Calculated properties

We ran r2SCAN+rVV10 on Th3Pt3As4 in Imm2 and found that its net moment is 0.00 μB per atom.

When La4Ge3 in I-43d, no. 220 is calculated with DFT (r2SCAN), the net moment is 0.00 μB per atom.